Calculated properties

the transition state of the gas-phase ligand exchange Ti(CH3)2Cl2 + Al(CH3)3 → Ti(CH3)3Cl + Al(CH3)2Cl (singlet path, step 1 of 2) was studied in ωB97X-D3(BJ), where its Al-Cl internuclear distance for the bond formed in going from reactants to products equals 2.51 angstrom and its Mayer bond order of the Al–Cl bond formed in the reaction equals 0.31. Within ωB97X-D3(BJ), the exchange reaction NiHCl(g) + AlH3(g) → NiH2(g) + AlH2Cl(g) is found to have an Al-Cl distance (new bond, second product) of 2.10 angstrom, a Mayer bond index for the Al-Cl bond formed in the second product of 1.18 and a Hirshfeld charge on Al in the second product of 0.52 e. an intermediate of the gas-phase ligand exchange Ti(CH3)CpCl2 + Al(CH3)3 → Ti(CH3)2CpCl + Al(CH3)2Cl (singlet, with both the old and the new bonds) was studied in ωB97X-D3(BJ), where its Al-Cl internuclear distance for the bond formed in going from reactants to products equals 2.27 angstrom and its Mayer bond order of the Al–Cl bond formed in the reaction equals 0.56. Within ωB97X-D3(BJ), an intermediate of the gas-phase ligand exchange Ti(N(CH3)2)2Cl2 + AlH3 → TiH(N(CH3)2)2Cl + AlH2Cl (on the singlet surface, new bonds made with the old ones still present) is found to have an Al-Cl internuclear distance for the bond formed in going from reactants to products of 2.24 angstrom and a Mayer bond order of the Al–Cl bond formed in the reaction of 0.69. an intermediate in the gas-phase ligand-exchange reaction Ta(CH3)2Cl3 + Al(CH3)3 → Ta(CH3)3Cl2 + Al(CH3)2Cl (on the singlet surface, new bonds made with the old ones still present) was studied in ωB97X-D3(BJ), where its Al-Cl internuclear distance for the bond formed in going from reactants to products equals 2.22 angstrom and its Mayer bond order of the Al–Cl bond formed in the reaction equals 0.69.